Formula & Space group & Functional & Remark & Formation energy per atom [eV atom⁻¹] \\
\hline
ordered Zr0.5Hf0.5Si & P21/m, monoclinic & r2SCAN & doubtful: it includes the strain energy of another functional's geometry & -0.9 \\